With r2SCAN+rVV10, we obtain for an O atom (in a molecule with no bond to the surface; bonded to H and P; donating an H bond to O; one of 2 alike) of intact adsorbed BuPO3H2 on α-cristobalite SiO2(101) slab terminated by 2.4 Me3SiO and 2.4 OH groups per nm² of surface (coverage 0.61 per nm²) (remark: one of several forms of this termination) a bond length O-H of 0.99 Å, a bond length O-P of 1.58 Å, a hydrogen-bond length from H to its acceptor (donated to O) of 1.71 Å and a height above the adsorbate-free surface's top heavy atom of -1.0 Å.
Calculations on an O atom (bonded to H and C, and to 2 Ta of the surface) of intact adsorbed HCOOH on bare Ta(110) (coverage 0.81 per nm²) with r2SCAN+rVV10 yield a bond length O-H of 0.97 Å, a bond length O-C of 1.48 Å, a shortest bond length O-Ta (to the surface) of 2.23 Å, a longest bond length O-Ta (to the surface) of 2.45 Å and a height above the adsorbate-free surface's top heavy atom of 1.9 Å.
Calculations on a surface O atom (bonded to H and Al, and to Al of the adsorbate; accepting an H bond from O; level with the adsorbate-free surface's top heavy atom) beside reacted AlMe3 (split into C2H6Al (on Al and O) and CH3 (on Al)) on OH-terminated α-Al2O3(1-102) with terminal and bridging OH densities of 4.1 and 4.1 nm⁻², respectively (coverage 0.82 per nm²) with r2SCAN+rVV10 (remark: other products may be lower) yield a bond length O-H of 0.96 Å, a bond length O-Al of 1.87 Å, a bond length O-Al (to the adsorbate) of 1.87 Å and a hydrogen-bond length from H to its acceptor (accepted from O) of 2.10 Å.
With r2SCAN+rVV10, we obtain for a surface O atom (bonded to H and Ga, and to Ga of the adsorbate; donating an H bond to O; 0.5 Å below the adsorbate-free surface's top heavy atom; one of 2 alike) beside the adsorbed product of the step O-H* + O-GaEt2* → (O)2GaEt* + C2H6 (earlier: GaEt3 binds at O-H and loses Et as C2H6) on hydroxylated β-Ga2O3(010), with 5.8 terminal OH and 5.8 bridging OH per nm² (coverage 0.73 per nm²) (remark: the product may have lower forms) a bond length O-H of 0.97 Å, a bond length O-Ga of 1.90 Å, a bond length O-Ga (to the adsorbate) of 2.02 Å and a hydrogen-bond length from H to its acceptor (donated to O) of 1.94 Å.